Simulation summary

| formula | symmetry | case | functional | remark | result |
|---|---|---|---|---|---|
| tBuOH adsorbed on hydroxylated monoclinic HfO2(-111), with 2.3 terminal OH and 2.3 bridging OH per nm² | - | coverage 0.76 per nm², intact | r2SCAN+rVV10 | not checked against measurements | adsorption energy (negative if bound) -1.47 eV |
| amorphous Al2O3 film surface with an areal OH density of 7.2/nm² | - | reaction [C6H4N3]* + MoO2Cl2 → Cl* + [C6H4N3]MoO2Cl at a full inhibitor layer of benzotriazole (bound by benzotriazole + OH* → C6H4N3* + H2O; 3.6 per nm²), less one molecule per cell,, 1.11 nm² cell | optB88-vdW//r2SCAN+rVV10 | not checked against measurements; one patch of a glass that a learned potential made; the slab has a lower form | reaction energy (from the separated reactants to the adsorbed products) -0.21 eV; reaction energy (from the separated reactants to the separated products) 0.96 eV |
| C1 N4 Si2 | Aea2, #41 | H incorporated on the N sublattice (HN), on the 8b site with 1 C neighbours at a mean 1.21 Å | r²SCAN | - | Bader charge of the H atom (defect charge +2) 0.38 e; Bader charge of the H atom (defect charge 0) -0.70 e; Bader charge of the H atom (defect charge -2) 0.03 e |
| adsorbate-free β-Si3N4(0001) surface | - | band of the antisymmetric deformation of CH3 bonded to N (the lower in wavenumber of 2 such; one mode per cell) at the reacting site after the step Hf(NEtMe)4 → Hf(NEtMe)3* + NEtMe*, 1.5 nm² cell | r2SCAN+rVV10 | such values missed their lab check in r2SCAN+rVV10; the product may have lower forms | harmonic wavenumber 1408 cm-1; harmonic wavenumber with D in place of H 1013 cm-1 |
| oxygen vacancy near the a-HfO2/a-InGa3Zn2O8 interface | - | 2.0 Å into the amorphous HfO2 from interface 2, at a site bonded to 3 Hf, Fermi level at the VBM of amorphous InGa3Zn2O8, against O2 molecules | HISS | one site in one model; not converged with the cell's size; a lower structure may be missing; not checked against measurements | formation energy (charge +2) -2.29 eV |
| a 3-atom Mo cluster on α-cristobalite SiO2(101) with 4.9 NH2 per nm² | - | lowest form found, unreacted with the surface | r2SCAN+rVV10 | this method missed its lab check; may include a change of the surface itself; rests on an intact structure that is metastable against reacting with the surface; the program warned about an electronic state; the surface is metastable, as it has a lower form | binding energy per atom against isolated adatoms (positive if bound) 1.60 eV; energy to detach one atom as an isolated adatom 1.95 eV; energy per atom relative to the bulk metal 3.86 eV; binding energy per atom against free atoms (positive if bound) 2.13 eV |
| germanium-doped, cation-deficient Zn0.67Mg0.33O, hexagonal BN-like polymorph with planarity enforced, 2.08% dopant and 2.08% compensating vacancies on cation sites | - | stress-free, one quasi-random Zn30Mg16GeO48 cell | PBEsol | not checked against measurements | lattice constant a 3.444 Å; lattice constant c 4.355 Å |
| CuCl2(001) | - | top Cu atom (originally bonded to 4 Cl) carrying 2 acac (the surface has 2 Cl fewer), 1.67 nm² cell | r2SCAN+rVV10 | a lower magnetic state may exist; a state is an ion pair, not a neutral adsorbed molecule; a state may be metastable; an electron also moves, which the equation doesn't show; its electronic state is in doubt | Bader charge of the Cu atom 1.32 e; total Bader charge of the ligands -0.52 e; outward displacement of the Cu atom 4.11 Å; number of the Cu atom's remaining bonds to the surface 0.0 |
| Ga1 N1 | - | Nb incorporated on the Ga sublattice (NbGa), net spin 0 μB at charge +2 and 1 μB at charge +1 | DD-r2SCAN | from an extrapolated curve; such barriers missed their lab check, and real ones can be far lower | classical capture barrier from the configuration-coordinate curves (electron capture at charge +2) 0.09 eV |
| rutile SnO2 | P42/mnm | vacancy of Sn, charge -3, spin 1/2, about C1 symmetry | r2SCAN on HSE06 geometries | - | net spin on all the O atoms 1.02 electrons; net spin on all the Sn atoms -0.02 electrons |
| a-InGaZnO4 at a low density of 4.75 g/cm³ | - | O atom (bonded to 1 In, 1 Ga and 1 Zn; 3.28 Å from the defect) at interstitial H (charge -1; as H on metal; nearest metals In at 1.7 Å, In at 3.0 Å, Ga at 3.2 Å, In at 3.3 Å and Zn at 3.6 Å) | r²SCAN | not checked against measurements; a learned potential made the glass; usually not the lowest form at this charge; without the cell's charged background, about 0.2 eV higher per unit of positive charge; with the core hole its sign may differ | initial-state O 1s binding-energy shift (relative to its element's mean in the defect-free film) 0.00 eV; initial-state O 1s binding-energy shift (relative to the same atom without the defect) -0.39 eV |
| the gas-phase dissociative ionization e⁻ + RuCp(CO) → RuCp + CO⁺ + 2 e⁻ | - | - | ωB97M-V//ωB97X-D3(BJ) | not checked against measurements | thermochemical threshold energy at 0 K 16.36 eV |